Calculated properties

[Boltzmann equation in r²SCAN+U] tetragonal Mg2MnF6 [P42/mnm, No. 136], temperature: 300 (remark: without scattering by spins): r2SCAN+U direction-averaged lattice thermal conductivity κL at 300 K = 9.00 W m-1 K-1, r2SCAN+U BTE phonon thermal conductivity κph in the direction of poorest heat conduction at 300 K = 8.43 W m-1 K-1, lattice thermal conductivity anisotropy κ_max/κ_min at 300 K (r2SCAN+U, BTE) = 1.20
[Boltzmann equation in PET-MAD, on a structure that the potential relaxed and DFT didn't] monoclinic lanthanum(III) molybdate [C2/c, No. 15], temperature: 300: orientationally averaged κph at T = 300 K from the BTE with MLIP force constants = 1.37 W m-1 K-1, largest eigenvalue of the κl tensor at 300 K (MLIP + BTE) = 1.60 W m-1 K-1, MLIP-BTE phonon thermal conductivity at 300 K, minimised over all directions = 1.21 W m-1 K-1, lattice thermal conductivity anisotropy ratio κ_max/κ_min at 300 K (BTE, machine-learned potential) = 1.32, average lattice thermal conductivity without isotope scattering at 300 K from the Boltzmann transport equation with a machine-learned interatomic potential = 1.38 W m-1 K-1, avg. phonon linewidth/frequency (300 K, BTE, ML potential) = 3.36 %
[r²SCAN+rVV10] Pr2O2S [P-3m1]: shear modulus = 59 GPa, modulus of elasticity = 151 GPa
[r2SCAN] monoclinic PdUS2 [P21/c, No. 14]: volume per atom = 19.6 A^3/atom